We ran DFT (r2SCAN) on C1 W1 (P-6m2) (WC-type, equibiaxial tensile strain in the (0001) plane, relaxed along the plane normal) (remark: past the first instability in r2SCAN) and found that its stiffness of the softest long-wavelength acoustic mode at 16% biaxial strain is 46.5 GPa.